CdI2-type GeI<sub>2</sub> (0001), I-terminated, with Ge beneath, from the bulk band edges; DFT-HSE06; valence band maximum below the vacuum level 6.16 eV